DFT results

## 4H-SiC in P63mc, Na on C's site, 4H polytype, hexagonal (h) C site, charge +2, 1 unpaired electron, Na relaxed off the site, like an interstitial beside a vacancy, no free-carrier scattering, 1e20 defects/cm³, averaged over directions
r2SCAN + T-matrix and Boltzmann transport results
remark: this method missed its lab check on dopants that give free carriers; the defect's scattering is probably a little low; leaves out scattering by the defect's spin or reorientation; may not be converged in the phonon mesh
suppression of the phonon thermal conductivity at room temperature: 66 %
extra thermal resistivity at room temperature: 4.5 m K/kW

## wurtzite indium nitride, W(In) center, defects of charge +3 at 1×10²⁰ cm⁻³, no scattering by free electrons or holes, mean over crystal directions
r2SCAN + T-matrix and Boltzmann transport results
remark: this method missed its lab check on dopants that give free carriers; the defect's scattering is probably a little low
suppression of the phonon thermal conductivity at room temperature: 57 %
extra thermal resistivity at room temperature: 11 m K/kW

## zinc blende gallium antimonide, Y(Ga) center, neutral, off-site Y, vacancy–interstitial-like, defect concentration 1×10²⁰ cm⁻³
r2SCAN + T-matrix and Boltzmann transport results
remark: this method missed its lab check
suppression of the phonon thermal conductivity at room temperature: 70 %
extra thermal resistivity at room temperature: 65 m K/kW

## monoclinic hafnium oxide in P2_1/c, P(O) center, mean over crystal directions, 1×10²⁰ cm⁻³ defects of net charge +1, phosphorus displaced on relaxation to a quasi-interstitial position by the empty threefold oxygen site, scattering by free electrons and holes omitted
r2SCAN + T-matrix and Boltzmann transport results
remark: this method missed its lab check on dopants that give free carriers; the defect's scattering is probably a little low; the host's anharmonic force constants fit less well than usual
suppression of the phonon thermal conductivity at room temperature: 23 %
extra thermal resistivity at room temperature: 22 m K/kW

## beta-gallium oxide, As(i) center, defects of charge +5 at 1×10²⁰ cm⁻³, no scattering by free electrons or holes, mean over crystal directions
HSE06 (partly with r2SCAN force constants) + T-matrix and Boltzmann transport results
remark: the same calculation in r2SCAN missed its lab check on dopants that give free carriers; the defect's scattering is probably a little low; probably a little high, from the phonon mesh
suppression of the phonon thermal conductivity at room temperature: 38 %
extra thermal resistivity at room temperature: 37 m K/kW

## ZnInGaO4 (indium gallium zinc oxide) in R3m, Fe(In) center, ordered host, defect charge +1, spin moment 4 μB per defect, carrier scattering of phonons omitted, defect density 1E20/cm³, direction-averaged
HSE06 (partly with r2SCAN force constants) + T-matrix and Boltzmann transport results
remark: the same calculation in r2SCAN missed its lab check on dopants that give free carriers; the defect's scattering is probably a little low; leaves out scattering by the defect's spin or reorientation; the change in the bonds probably reaches beyond the atoms calculated; the real, disordered material conducts heat much less well; probably a little high, from the phonon mesh
suppression of the phonon thermal conductivity at room temperature: 15 %
extra thermal resistivity at room temperature: 7.0 m K/kW

## β-silicon nitride in P6_3/m, Sr(Si) center, charge state -2, off-site Sr (interstitial–vacancy-like), free-carrier scattering neglected, defect concentration 1×10²⁰ cm⁻³, directionally averaged
PBEsol (partly with r2SCAN force constants) + T-matrix and Boltzmann transport results
remark: the same calculation in r2SCAN missed its lab check on dopants that give free carriers; the defect's scattering is probably a little low; this method makes the pure crystal's conductivity far too high; a defect's relative effect may be much too large
suppression of the phonon thermal conductivity at room temperature: 68 %

## bixbyite indium oxide in Ia-3, Ni(i) center, defect conc. 1E20/cm3, q = +2, 2 unpaired e⁻, excl. free-carrier scattering
PBEsol (partly with r2SCAN force constants) + T-matrix and Boltzmann transport results
remark: the same calculation in r2SCAN missed its lab check on dopants that give free carriers; the defect's scattering is probably a little low; leaves out scattering by the defect's spin or reorientation
suppression of the phonon thermal conductivity at room temperature: 18 %
extra thermal resistivity at room temperature: 17 m K/kW